First-principles data

α-GaN, vacancy-zinc pair (V_Ga–Zn_Ga), spin-polarized, total moment 0 μB at charge state 0 and 1 μB at charge state -1, not the lowest-energy structure but a metastable one at charge state -1 by HISS (remark: the same atoms are lower as another defect) => generalised configuration coordinate offset ΔQ between the 0 and -1 charge states 2.15 amu^½ Å, maximum displacement of any atom between the q = 0 and q = -1 geometries 0.12 Å
β-ZrF4(-111), ligand transfer F* + HCOOH → HCOO* + HF, which hands HCOO to a top Zr atom (originally bonded to 6 F), 1.80 nm² cell by r2SCAN+rVV10 (remark: not checked against measurements) => pre-reaction adsorption energy, negative for a bound state -1.28 eV, reaction energy from the separated reactants to the adsorbed products, before desorption 0.26 eV, ΔE_rxn (separated reactants → separated products, lowest-energy surface configuration found) 0.06 eV